At the GGA-PBEsol level, CuHfNS (space group R-3m) shows an elastic stiffness constant C13 of 100.1 GPa, an elastic stiffness constant C33 of 235.8 GPa, an elastic stiffness constant C44 of 72.02 GPa, a Poisson's ratio from the Hill-averaged bulk and shear moduli of 0.327, a longitudinal wave velocity of the polycrystalline aggregate of 5.231 km s⁻¹ and a speed of sound (shear waves, polycrystal) of 2.650 km s⁻¹.